| Crystal | Symmetry | System | Theory | Remark | Result |
|---|---|---|---|---|---|
| MnFe5Co6 | C2/m | Ni substituting for Co (next to 6 Fe and 2 Mn), 1 in 12 | PBEsol | - | mean density of states in a window of roughly ±0.4 eV centred on E_F 0.800 states/eV per atom; spin polarization ratio near the Fermi energy -50.54 %; total magnetic moment per cell 53 μ_B; max. atomic spin moment m_s 3.016 μ_B |
| La₂Sc₂Bi₂P | I4/mmm, no. 139 | - | r2SCAN | - | ΔE_f -1.17 eV per atom |
| Hf3NbAl8 | Cm | Ga substituting for Al (site 2 of 4), 1 in 24 | r2SCAN | - | substitution energy 0.05 eV |
| Hf7C3 | R-3m | neutral Hf vacancy (site 2 of 4), 30-atom cell | HSE06 | - | mean density of states in a window of roughly ±0.4 eV centred on E_F 0.457 states/eV per atom |
| PbP2O6 | P21/c | neutral H interstitial, 72-atom cell | DD-r²SCANH | - | computed widest band gap in the vicinity of the Fermi level 4.889 eV; computed HOMO-LUMO gap 2.401 eV; total magnetic moment per cell 1 μ_B; max. atomic spin moment m_s 0.252 μ_B |
| ScAgP₂O₇ | C2, no. 5 | - | r2SCAN | - | lattice constant a 6.813 Å; unit-cell parameter b 8.518 Å; lattice parameter c 4.668 Å |
| HfNbTi2O8 | Cmmm | - | r2SCAN | - | magnetic moment 0.08 Bohr magnetons per atom |
| Zr₂InAl | I-4m2, no. 119 | - | r²SCAN+D3(BJ)-ATM | - | average volume per atom 20.9 Å3/atom |
| Mg₂HfTiN₄ | P2/m, no. 10 | neutral Hf antisite on the Ti site (Hf_Ti), 32-atom supercell | r2SCAN | - | computed widest band gap in the vicinity of the Fermi level 1.037 eV; computed HOMO-LUMO gap 1.037 eV |
| PdNi₅Te₆Se₂ | R3m, no. 160 | - | MACE-MPA-0 (machine-learned potential) | - | S-wave velocity of the polycrystalline material 1.767 km s⁻¹; θ_D from the mean sound velocity 213.1 K |
| Hf₈MoW₃Pb₄ | I4/mmm, no. 139 | - | PBEsol | - | average volume per atom 20.0 Å3/atom |
| L12 MnNi3 | Pm-3m | Ga substituting for Ni, 1 in 24 | r2SCAN | doubtful | total magnetic moment per cell 43.66 μ_B |
| AuAg | P-3m1, no. 164 | neutral Au antisite on the Ag site (Au_Ag), 36-atom cell, Au-rich growth conditions | PET-OMat-S (machine-learned potential) | - | energy of formation -0.16 eV |
| Hf₄S₄Se₃Te | P3m1, no. 156 | S-site As (As_S) (site 1 of 4), sublattice concentration 1/12 | vdW-DF3-opt1 | - | mean density of states in a window of roughly ±0.4 eV centred on E_F 0.210 states/eV per atom |
| GaAlSb2 | R3m | neutral Sb vacancy (next to 4 Al), 32-atom cell | HSE06 | - | computed HOMO-LUMO gap 0.000 eV |
| Mg3RhAg | C2/c | - | rev-vdW-DF2 | - | mean density of states in a window of roughly ±0.4 eV centred on E_F 0.405 states/eV per atom |
| Mg₃Pb₅S₇Se | Cm, no. 8 | neutral Se antisite on the Pb site (Se_Pb) (site 2 of 5), 48-atom supercell, referenced to the pure elements | HSE06 | doubtful: it includes the strain energy of another functional's geometry | energy of formation 2.14 eV |
| Hf4Se | I-42d | (100) surface, 16.5 Å film | HSEsol | - | mean density of states in a window of roughly ±0.2 eV centred on E_F 0.405 states/eV per atom |
| SrNi2Ge | P63/mmc | neutral Ni vacancy, 32-atom cell, from the pure elements | MACE-MPA-0 (machine-learned potential) | - | energy of formation 0.55 eV |
| Cu₂RhTi₂Al | I4/mmm, no. 139 | - | r2SCAN | - | mean density of states in a window of roughly ±0.4 eV centred on E_F 0.786 states/eV per atom |
| Ca₁₂Sn₃SiO₄ | Im-3m, no. 229 | - | PBEsol | - | ΔE_f -1.67 eV per atom |
| Mg₂IrSi₂ | P4/mbm, no. 127 | (100) facet, 9.3 Å thick film | PBEsol | - | WF 4.01 eV |
| ZrTiNbN₃ | C2/c, no. 15 | (010) facet, 9.3 Å thick film | HSE12s | - | mean density of states in a window of roughly ±0.2 eV centred on E_F 0.350 states/eV per atom |
| Zr₂Ti₂CrN₅ | I4/mmm, no. 139 | (110) facet, 8.7 Å thick film | r2SCAN | - | E_surf 1.27 J/m2 |